formula & space group & system & theory & remark & energy relative to the Cm order with 50% unlike pairs [meV/atom] \\
\hline
Ag2 Mg1 Se1 Sn1 Te3 & Cm, no. 8 & - & PET-OMat-S (machine-learned potential) & - & 0.137 \\
Ag2 Cd1 Se1 Si1 Te3 & Cm, no. 8 & P1 order with 50% unlike pairs & LDA & doubtful: it includes the strain energy of another functional's geometry & 0.065 \\
Si2GeC3 & Cm & - & GAM & doubtful: it includes the strain energy of another functional's geometry & 11.92 \\
S1 Se3 Sn2 & C2/m, no. 12 & C2/m order with 39% unlike pairs & r2SCAN+D3(BJ) & - & -1.009 \\